orthorhombic SrNiSn₂Pb (Imm2, No. 44) by OFR2 (remark: doubtful: it includes the strain energy of another functional's geometry) -> mixing enthalpy with respect to I4mm SrNiPb₃ and I4mm SrNiSn₃ 8.022 meV/atom